1. In1 N2 Sc1 (Pmmn): WC mean electron mass 0.80 m_e
2. Cd2 Hg1 S1 Se4 Zn2 (Cm): DFT (PBE) mean electron mass 0.05 m_e
3. K1 O3 Rb1 Sn2 (R-3m): SCAN mean electron mass 0.30 m_e
4. Al1 In3 O6 (Cm): r2SCAN+D4 mean electron mass 0.23 m_e